{"formula": "palladium", "sg": "Fm-3m, #225", "case": "one carbon atom captured by a single vacancy, equilibrated vacancies, P_CH4 = P_H2 = 1 bar, provided no compound phase forms", "xc": "r2SCAN", "remark": "not checked against measurements; run without spin, though r2SCAN would give the crystal moments; a site further from the vacancy may bind it more", "log10 of the carbon solubility (atoms per host atom) at 100 °C": -27.5, "log10 of the carbon solubility (atoms per host atom) at 400 °C": -12.5, "log10 of the carbon solubility (atoms per host atom) at 800 °C": -5.3}
{"formula": "rhodium aluminide", "sg": "Pm-3m, #221", "case": "C_i, P_CH4 = P_H2 = 1 bar, solid solution only, compounds not considered", "xc": "RPBE on rescaled r2SCAN geometries", "remark": "not checked against measurements", "log10 of the carbon solubility (atoms per host atom) at 100 °C": -63.6, "log10 of the carbon solubility (atoms per host atom) at 400 °C": -32.9, "log10 of the carbon solubility (atoms per host atom) at 800 °C": -18.4}
{"formula": "nickel monoaluminide", "sg": "Pm-3m, #221", "case": "C_i, P_CH4 = P_H2 = 1 bar, solid solution only, compounds not considered", "xc": "PBEsol on rescaled r2SCAN geometries", "remark": "not checked against measurements", "log10 of the carbon solubility (atoms per host atom) at 100 °C": -47.5, "log10 of the carbon solubility (atoms per host atom) at 400 °C": -23.8, "log10 of the carbon solubility (atoms per host atom) at 800 °C": -12.6}
{"formula": "Ti", "sg": "P63/mmc", "case": "C trapped at a vacancy, vacancies in equilibrium, under 1 bar each of CH4 and H2, if no compound forms", "xc": "RPBE on rescaled r2SCAN geometries", "remark": "not checked against measurements; a site further from the vacancy may bind it more; beyond the dilute limit, so only a formal value", "log10 of the carbon solubility (atoms per host atom) at 800 °C": -0.5}
{"formula": "TiAl3", "sg": "I4/mmm", "case": "interstitial C, under 1 bar each of CH4 and H2, if no compound forms", "xc": "RPBE on rescaled r2SCAN geometries", "remark": "not checked against measurements", "log10 of the carbon solubility (atoms per host atom) at 100 °C": -15.3, "log10 of the carbon solubility (atoms per host atom) at 400 °C": -6.3}
{"formula": "ruthenium", "sg": "P6_3/mmc, #194", "case": "C_i, P_CH4 = P_H2 = 1 bar, solid solution only, compounds not considered", "xc": "RPBE on rescaled r2SCAN geometries", "remark": "the same calculation in r2SCAN missed its lab check on heats of solution", "log10 of the carbon solubility (atoms per host atom) at 100 °C": -28.8, "log10 of the carbon solubility (atoms per host atom) at 400 °C": -13.7, "log10 of the carbon solubility (atoms per host atom) at 800 °C": -6.4}
{"formula": "trinickel silicide", "sg": "Pm-3m, #221", "case": "C_i, P_CH4 = P_H2 = 1 bar, solid solution only, compounds not considered", "xc": "RPBE on rescaled r2SCAN geometries", "remark": "not checked against measurements", "log10 of the carbon solubility (atoms per host atom) at 100 °C": -28.8, "log10 of the carbon solubility (atoms per host atom) at 400 °C": -14.1, "log10 of the carbon solubility (atoms per host atom) at 800 °C": -7.0}